First-principles data

When a neutral As vacancy (site 3 of 5) in Ga8P3As5 [R3m] (48-atom cell, from the pure elements) is calculated with LDA (remark: doubtful: it includes the strain energy of another functional's geometry), the formation energy is 3.34 eV.
When the HfTiAg2 (110) surface [P4mm] (9.4 Å thick) is calculated with PBEsol, the surface formation energy is 1.77 J/m².
When Zr at the Ti position in TiTa2Nb5 [I4/mmm] (1 of 4 replaced) is calculated with r2SCAN, the a-axis lattice constant is 4.678 Å, the c-axis length is 13.21 Å, the average of the 8 shortest interatomic distances from the doping site is 2.911 Å and the atomic volume change ΔΩ/Ω_0 is 0.904 %.
We ran HSEsol on Ta7Cu6 [R-3m] and found that its DOS within ~0.4 eV of E_F is 0.540 states/eV per atom.
When Zr4GaSi [I422] is calculated with r2SCAN, the DOS within ~0.4 eV of E_F is 0.764 states/eV per atom, the Hill shear modulus is 79.33 GPa, the Hill-averaged Young's modulus is 195.1 GPa, the elastic constant C11 is 198.7 GPa, the elastic constant C12 is 73.10 GPa and the elastic constant C13 is 79.40 GPa.
We ran HSE06 on the (001) surface of VGe2O6 [C2/c] (7.8 Å film) and found that its net spin moment is 0.11 μ_B/atom.
When Ta3In [P4/mmm] is calculated with PBEsol, the DOS within ~0.4 eV of E_F is 0.576 states/eV per atom, the Hill shear modulus is 81.67 GPa, the Hill-averaged Young's modulus is 211.2 GPa, the elastic constant C11 is 259.5 GPa, the elastic constant C12 is 149.5 GPa and the elastic constant C13 is 125.7 GPa.
We ran HSE06 on C at the N position (next to 4 In and 2 Sc) in Sc3In2AlN6 [P2/m] (C doping level: 8.33%) and found that its calculated largest gap near E_F is 0.722 eV, its calculated ε(lowest unoccupied) − ε(highest occupied) is 0.000 eV, its total magnetic moment per cell is 1 μB and its highest spin magnetic moment among all atomic sites is 0.483 μB.